DFT results

Ni-segregated Cu(111)/wz-AlN(000-1) coincidence interface, N-terminated, most favorable segregation site, 1 solute per 0.72 nm², supercell with 13:9 surface cells, rotation angle 13.9°, in-plane strains in AlN of -2.2% and -2.2% by DFT-r2SCAN (remark: an idealized interface, with no sites tried inside the AlN) -> nearest Cu neighbor distance of the Ni solute 2.47 Å, Bader charge of the nickel solute -0.12 e, m_Hirshfeld of the Ni solute 0.00 μ_B, Voronoi volume of the Ni solute 11.1 Å3